Computed values

La6Cu2C (space group P2_1/c, no. 14) / r2SCAN / average atomic basin volume of lanthanum from Bader analysis: 29.7 Å3 / average atomic basin volume of copper from Bader analysis: 30.7 Å3 / average atomic basin volume of carbon from Bader analysis: 17.3 Å3
Zr6ZnAl (space group P4/mmm, no. 123) / r2SCAN / average atomic basin volume of zirconium from Bader analysis: 19.8 Å3 / average atomic basin volume of zinc from Bader analysis: 22.9 Å3 / average atomic basin volume of aluminum from Bader analysis: 24.3 Å3